Simulation summary

We ran G0W0 with spin-orbit coupling on MgAs4 (space group P4_12_12) and found that its calculated electronic band gap is 1.59 eV.
When Hg4TeS3 (space group Pmn2_1) is calculated with HSE06 hybrid DFT, the calculated electronic band gap is 0.28 eV.
We ran DD-r2SCANH with spin-orbit coupling on Sr2P2S6 (space group P2_1/c) and found that its calculated electronic band gap is 5.05 eV.
When LaIn4 (space group Imma) is calculated with r2SCAN+rVV10, the calculated electronic band gap is 0.00 eV.
We ran HSE06 hybrid DFT on In2SnSe (space group I-42d) (remark: without spin-orbit coupling) and found that its calculated electronic band gap is 0.12 eV.
When Zr4GaN2 (space group Cmcm) is calculated with HSE06 hybrid DFT, the calculated electronic band gap is 0.00 eV.
We ran HSE06 hybrid DFT on MnGe3S8F48 (space group C2/m) and found that its calculated electronic band gap is 5.34 eV.
When Ca8Mg8(NO4)(AsO4)7F8 (space group C2) is calculated with r2SCANh, the calculated electronic band gap is 5.84 eV.
When Gd3Pd5 (space group Cmcm) is calculated with r2SCAN meta-GGA, the calculated electronic band gap is 0.00 eV.
We ran HSE06 hybrid DFT on CdGaON (space group Pca2_1) and found that its calculated electronic band gap is 1.65 eV.
When In7AlAs8 (space group F-43m) is calculated with QSGW, the calculated electronic band gap is 0.87 eV.
We ran r2SCANh on Ag15CuAl16Se8S24 (space group P1) and found that its calculated electronic band gap is 2.74 eV.